Within r²SCAN+U, Ni2NbO5 (P1) is found to have a density ρ of 5.86 g cm⁻³.
Within r²SCAN+rVV10, the (010) surface plane of SbAsS3 (P2_1/c) is found to have a surface energy per unit area of 0.17 J m-2.
Ti2W13Mn (R-3m) (double counting: fixed, bands: pbesol, kelvin: 600) was studied in PBEsol+DMFT at 600 K with a fixed double counting, where its relative DMFT spectral weight of the magnetic ions at the poorer gap edge (taken as 0 for no gap or a gap set by a wide band) equals 0.00 %.
Fe3MoO6 (R-3) was studied in r²SCAN+U, where its total magnetic moment per atom equals 0.00 Bohr magnetons per atom.
TaCo3Ru4 (P-6m2) was studied in r2SCAN, where its total magnetic moment per atom equals 0.00 Bohr magnetons per atom.
Cu4VO4 (P2_1/m) was studied in HSE06, where its volume per atom equals 11.2 Å^3/atom.
Within r²SCAN+U fit to orders, BiMnO3 (bismuth manganese trioxide) (R3) (remark: from a doubtful fit) is found to have a Curie-Weiss temperature from energy mapping of 1094 K. Measurements on BiMnO3 (monoclinic distorted perovskite) find a Curie-Weiss temperature of 110 K (magnetic susceptibility).
Within r²SCAN+rVV10, Y2NbS5 (P1) is found to have a formation energy with respect to competing phases of 49 meV atom⁻¹ and a N(EF) of 0.09 per eV per atom.